Calculated properties

## Rh(CH2CHCH2)* + O* → Rh* + CH2CH(CH2)O* on Rh(100)
r2SCAN+rVV10//rev-vdW-DF2 results
remark: this method puts whole depositions too far uphill
reaction energy at infinite separation of the adsorbed species: 0.60 eV